Computed values

We ran PBEsol on As on the Ge site in Ge2 Ir1 Ni1 Si2 (space group R3̄m) (on 1 of 8 sublattice sites) and found that its substitution energy is 0.1 eV.

We ran HSE06 on Ti1 V5(1 0 0) surface (space group Cmmm) (6.5 Å thin film) (remark: doubtful: it includes the strain energy of another functional's geometry) and found that its surface energy is 2.5 J/m2.

When Lu3 Nb4 Sc1 Si4 (space group I4mm) is calculated with PET-MAD-S 1.6 (machine-learned potential), the highest zone-centre vibration of the computed cell is 304.9 cm⁻¹ and the energy of mixing from ScNbSi and LuNbSi in the P4/nmm structure is 3.451 meV/atom.

When Pb on the Al site (14-fold site) in Al8 Lu1 Mn4 (space group C2/m) (on 1 of 16 sublattice sites) is calculated with HSE06, the density of states within about 0.4 eV of the Fermi level is 0.283 states/eV per atom.

When the (11-20) surface of FeCo3 (space group R-3m) (3.7 Å film) is calculated with PBEsol, the surface energy is 2.8 J/m2.

We ran HSE06+D3(BJ) on NbTe5 (space group Cmcm) and found that its density of states within about 0.4 eV of the Fermi level is 0.345 states/eV per atom.

We ran MACE-MPA-0 (machine-learned potential) on Ge1 O6 Si2 (space group Ima2) (remark: doubtful: the cell and its end members may not have kept one structure) and found that its energy of mixing from SiO2 and GeO2 in the Ibam structure is 2.282 meV/atom.

We ran sX-LDA on Te on the S site (site 2 of 2) in a sheet of Br2 Hf1 S2 (on 1 of 12 sublattice sites) and found that its ionization energy is 6.5 eV.

When Ge substituting for As in ZnIn2SnAs4 (space group I-42m) (1 in 16) is calculated with r²SCAN, the lattice constant a is 5.964 Å, the lattice constant c is 12.10 Å, the mean distance from the doped site to its 4 nearest neighbours is 2.580 Å and the change in volume per atom is 0.023 %.

When the (010) surface of Zr3MoC2N2 (space group Cm) (8.0 Å film) is calculated with rev-vdW-DF2, the density of states within about 0.2 eV of the Fermi level is 0.441 states/eV per atom.

We ran HSE06 on H1 Li1 Te1(1 1 0) surface (space group Pmc2₁) (11.2 Å thin film) and found that its electron affinity is 2.3 eV.

We ran HSE06 on Co on the Al site in 3C-aluminum nitride (doped with 6.25% cobalt) and found that its calculated widest gap near the Fermi level is 1.539 eV, its calculated gap between filled and empty levels is 1.372 eV, its net spin moment of the cell is 4 μB and its largest spin moment on one atom is 2.918 μB. Experimentally, undoped AlN (zincblende, F-43m) has a band gap of 5.4 eV (0 K).

When the (001) surface of BiGaO3 (space group Pcca) (14.9 Å film) is calculated with r2SCAN+SOC, the ionization energy is 5.1 eV.

We ran GAM on Al3 Cu2 Pt1 Zr3(101̄0) surface (space group P6̄2m) (22.7 Å thin film) and found that its work function is 3.3 eV.

When tin dioxide (SnO₂) (space group C2/m) is calculated with r²SCAN, the bulk modulus is 144 GPa. Measurements on SnO2 (cassiterite, P42/mnm) find a bulk modulus of 200 GPa (isothermal).

We ran PBEsol+SOC on vanadium on the Nb site in gadolinium niobate (GdNbO₄) (space group C2/c) (on 1 of 4 sublattice sites) (remark: doubtful) and found that its net spin moment of the cell is 27.82 μB, its largest spin moment on one atom is 6.743 μB and its largest orbital moment on one atom, in size is 0.015 μB.